zinc-blende InP (F-43m), -0.75% biaxial strain in the (111) plane
functional: MACE-MPA-0 (machine-learned potential)
total energy per atom referenced to zero strain: 1.261 meV/atom
mean in-plane stress (negative in compression): -1.016 GPa

cubic BAs (F-43m), +2.4% biaxial strain in the (110) plane
functional: DFT (r2SCAN)
total energy per atom referenced to zero strain: 16.78 meV/atom
mean in-plane stress (negative in compression): 8.136 GPa

ordered Si$_{0.5}$Ge$_{0.5}$ (Pmma, no. 51), (001) plane strained biaxially by -0.5%
functional: LAK
total energy per atom referenced to zero strain: 0.585 meV/atom
mean in-plane stress (negative in compression): -0.840 GPa

ordered In$_{0.5}$Al$_{0.5}$Sb (P-4m2, no. 115), (001) plane strained biaxially by -1.5%
functional: PET-OMAD-S (machine-learned potential)
total energy per atom referenced to zero strain: 2.763 meV/atom
mean in-plane stress (negative in compression): -0.929 GPa

ordered Sn$_{0.25}$Si$_{0.75}$ (P3m1, no. 156), (0001) plane strained biaxially by -2%
functional: GFN1-xTB (tight binding)
total energy per atom referenced to zero strain: 8.965 meV/atom
mean in-plane stress (negative in compression): -3.010 GPa

AlBP$_2$ (P3m1, no. 156), -3% [1-100] uniaxial strain
functional: DFT (LDA)
total energy per atom referenced to zero strain: 8.805 meV/atom
σ$_{uniaxial}$ (tensile > 0): -5.939 GPa

rock-salt LiCl (Fm-3m), +3.6% biaxial strain in the (001) plane
functional: DFT (PBE)
total energy per atom referenced to zero strain: 5.740 meV/atom
mean in-plane stress (negative in compression): 1.618 GPa

Janus SnSSe (P3m1), +1% biaxial strain in the (0001) plane
functional: SevenNet-l3i5+D3(BJ) (machine-learned potential)
total energy per atom referenced to zero strain: 1.778 meV/atom
mean in-plane stress (negative in compression): 1.131 GPa

AlBN$_2$ (Pm, no. 6), [010]–[100] shear strain: +1.8%
functional: DFT (LDA)
total energy per atom referenced to zero strain: 0.307 meV/atom
shear stress component: 0.596 GPa

hcp Re (P6$_3$/mmc, no. 194), (10-10) plane strained biaxially by -1.5%
functional: EAM (force field)
total energy per atom referenced to zero strain: 13.63 meV/atom
mean in-plane stress (negative in compression): -10.02 GPa

AlBNAs (R3m, no. 160), (10-10) plane strained biaxially by +1.6%
functional: PET-OMAD-S (machine-learned potential)
total energy per atom referenced to zero strain: 6.450 meV/atom
mean in-plane stress (negative in compression): 5.107 GPa

GaAs, +2.4% strain along the [110] axis, no transverse cell relaxation
functional: rSCAN
total energy per atom referenced to zero strain: 5.682 meV/atom
σ$_{uniaxial}$ (tensile > 0): 3.264 GPa

LiF, +1.5% [001] uniaxial strain
functional: DFT (PBEsol)
total energy per atom referenced to zero strain: 0.527 meV/atom

Zn2SSe (P-4m2), +4.5% biaxial strain in the (001) plane
functional: r²SCAN+D3(BJ)
total energy per atom referenced to zero strain: 20.93 meV/atom
mean in-plane stress (negative in compression): 3.491 GPa

fluorite-type Ga$_2$Pt, (110) plane strained biaxially by +1%
functional: DFT (LDA)
remark: doubtful
total energy per atom referenced to zero strain: 1.185 meV/atom

Cu2O (Pn-3m), -1% biaxial strain in the (001) plane
functional: rigid-ion Morse (force field)
total energy per atom referenced to zero strain: -0.199 meV/atom
mean in-plane stress (negative in compression): 0.239 GPa